Calculated properties

Formula  Symmetry  Theory  Remark  Alloy formation enthalpy from the Amm2 parent compounds V3Ir5 and Nb3Ir5 [meV/atom]
Ir5 Nb1 V2  Amm2, no. 38  revTPSS  doubtful: it includes the strain energy of another functional's geometry  9.443